DFT results

Task: estimate the r2SCAN meta-GGA result for Y3Pt4Ge4 [Immm, orthorhombic].
Answer: elastic constant (C11) 225 GPa, elastic constant (C12) 93.5 GPa, elastic constant (C13) 85.8 GPa, elastic constant (C22) 274 GPa, elastic constant (C23) 85.2 GPa and elastic constant (C33) 256 GPa